DFT results

At the PBEsol ΔSCF on HSE06 geometries level, a Zr atom (bonded to 6 O at 2.09 to 2.29 Å; 2.1 Å from the defect's centre; 4.1 Å into the orthorhombic Hf0.5Zr0.5O2 from the interface) at an O vacancy (charge 0; 3.0 Å into the orthorhombic Hf0.5Zr0.5O2 from the interface) in a stack of orthorhombic Hf0.5Zr0.5O2(100) on amorphous SiO2 (remark: atoms' shifts narrowly missed their lab check; one small model of the interface; the alloy is an ordered stand-in) shows a change in the same atom's Zr 3d binding energy on introducing the defect of -0.55 eV, a Zr 3d core-level shift in the initial-state approximation, with respect to the same atom in the absence of the defect of -0.05 eV and a final-state relaxation contribution to the Zr 3d BE shift vs. the same atom with no defect of -0.50 eV.
At the r²SCAN ΔSCF level, the Zr_La–Y_La center in hexagonal La2O3 (charge -1, atom: Zr with 5 O at 2.08 to 2.16 Å, part of the defect) (remark: such values missed their lab check, which had only other elements) shows a Zr 3d core-level binding energy shift relative to substitutional Zr on the La site in charge state +1 of -1.74 eV, a Zr 3d BE shift due to initial-state effects, relative to the Zr-on-La defect at q = +1 of -0.97 eV and a final-state relaxation contribution to the Zr 3d BE shift (reference: Zr on the La sublattice at charge +1) of -0.77 eV.
At the r²SCAN ΔSCF level, Ca on Zr's site next to Cl on O's site in monoclinic ZrO2 (P21/c) (charge -1, on the O site with 3 Zr at 2.05 to 2.16 Å, atom: Zr with 6 O at 2.07 to 2.21 Å and 1 Cl at 2.46 Å, 2.5 Å from the defect) (remark: such values missed their lab check, which had only other elements) shows a Zr 3d XPS chemical shift relative to the defect-free host of -0.22 eV, an initial-state contribution to the Zr 3d core-level shift relative to the perfect crystal of -0.17 eV and a core-hole screening component of the zirconium 3d XPS chemical shift vs. the defect-free crystal of -0.05 eV.